DFT results

bare InP (110) substrate, surface In atom (bonded to 3 P, and to N of the adsorbate; 0.4 Å below the adsorbate-free surface's top heavy atom) beside the adsorbed product of the step Ti(NMe2)4 → Ti(NMe2)3* + NMe2*, 0.68 nm⁻² coverage by PBEsol ΔSCF on r²SCAN+rVV10 geometries (remark: its lab check passed, but had no case like this; the product may have lower forms) -> In 3d5/2 CLS relative to the substrate component -0.04 eV
hydroxylated (111) surface of bixbyite-type In2O3 with a bridging OH coverage of 3.4 nm⁻², surface In atom (bonded to 5 O; 1.5 Å below the adsorbate-free surface's top heavy atom) beside the adsorbed product of the step O-GaEt2* + H2O → O-GaEt(OH)* + C2H6 (earlier: GaEt3 binds at O-H and loses Et as C2H6), 0.56 nm⁻² coverage by PBEsol ΔSCF on r²SCAN+rVV10 geometries (remark: its lab check passed, but had no case like this; the product may have lower forms) -> In 3d5/2 CLS relative to the substrate component 0.49 eV